According to transition-state theory on r2SCAN+rVV10, the etch step (*O)SiF3 + HF(g) → *OH + SiF4(g) (HF breaking the last Si-O back bond; once the site has reacted with 2 HF) on a-SiO2 with 4.1 F atoms/nm² (reaction site: Si, initial bonds to F: 1.56, 1.57 and 1.57 Å, to O: 1.60 Å, bond broken: 1.60 Å, cell area: 1.45 nm²) (remark: this method missed its lab check on barriers; one patch of a glass that a learned potential made; one site of one small amorphous model; the surface is metastable, as it has a lower form) has a log10 of the forward rate per vacant site (s⁻¹) from the gas at a reactant partial pressure of 1 Torr and 25 °C of -7.6, a log10 of the forward rate per vacant site (s⁻¹) from the gas at a reactant partial pressure of 1 Torr and 250 °C of -3.5, a log10 of the forward rate per vacant site (s⁻¹) from the gas at a reactant partial pressure of 1 Torr and 600 °C of -1.2, a decadic logarithm of the barrier-crossing rate constant in s⁻¹ from the adsorbed state at 25 °C of -4.4, a decadic logarithm of the barrier-crossing rate constant in s⁻¹ from the adsorbed state at 250 °C of 2.4 and a decadic logarithm of the barrier-crossing rate constant in s⁻¹ from the adsorbed state at 600 °C of 5.9.